Calculations on MgZn3Ge4As8 (#1) with HISS yield a computed band-gap energy of 1.50 eV.

With SevenNet-0 (machine-learned potential), we obtain for DyTi2Co2 (#139) (+1.5% uniaxial strain along [100]) (remark: doubtful: it relaxed to a cell whose proportions differ from the given one's by over 8%) a volume of 16.8 A^3/atom.

With PBEsol, we obtain for In2NAs (#156) (+1.5% biaxial strain in the (10-10) plane) a volume of 21.5 A^3/atom.

With MACE-MPA-0 (machine-learned potential), we obtain for Sr2IrCd (#8) (+1.5% biaxial strain in the (001) plane) a volume of 37.2 A^3/atom.

Calculations on Ag3Al5 (Fmm2) with EAM (force field) yield a lowest optical-branch frequency at the BZ center (negative for an imaginary mode) of 78.90 cm^-1.

With HISS, we obtain for Ag4SiGeSe6 (Cm) a computed band-gap energy of 0.64 eV.

With PBEsol, we obtain for BaSrPdZn (#160) (on the lattice of BaSrPdAl) (remark: doubtful) a Fermi-surface average of v_F of 3.181 10⁵ m/s.

Calculations on Mg2Zn2S3Te (#65) with HSE06 yield a volume of 18.9 A^3/atom.

With BEEF-vdW, we obtain for Cd4SSe2Te (#123) a density of states within about 0.2 eV of the Fermi energy of 0.211 states/eV per atom.

Calculations on Ca2OTe (#122) with HSE06 (remark: without LO-TO splitting) yield a highest-frequency Γ mode without LO–TO splitting of 425 cm^-1.

Calculations on TaTi5C3 (#146) with PET-MAD-S 1.6 (machine-learned potential) yield an elastic tensor component C44 of 17.14 GPa and a Poisson's ratio (Voigt–Reuss–Hill average) of 0.369.

Calculations on Ag2HgSiTe4 (#31) with PBEsol yield a modulus of rigidity (Hill average) of 15.05 GPa, a Hill-averaged Young's modulus of 40.78 GPa, a Poisson's ratio (Voigt–Reuss–Hill average) of 0.355, a v_L (polycrystal) of 3.209 km/s, a polycrystalline shear wave velocity of 1.522 km/s and a Debye temperature Θ_D from the average sound velocity of 163.2 K.